DFT results

According to GGA-PBEsol, HfAgIn [P63/mmc] (on the lattice of HfPdIn) has a resistivity at 300 K of 21.2 μΩ cm. At the LDA level, Ir2CuAgAl4 [C222] shows a density of states within about 0.2 eV of the Fermi level of 0.083 states/eV per atom. At the rVV10 level, ordered Ga0.625Al0.375Te0.125Se0.875 [P3m1] ((0001)-plane biaxial strain: -2.25%, cell clamped out of plane) shows an energy relative to the unstrained cell of 9.516 meV/atom and a mean in-plane stress, positive in tension of -2.702 GPa. According to PBEsol+DMFT, SrCuO2 [Cmcm] (+2.4% shear strain between [010] and [001]) has a largest lasting moment of a d shell in the paramagnet of 0.794 μB and a largest instantaneous moment of a d shell of 0.922 μB.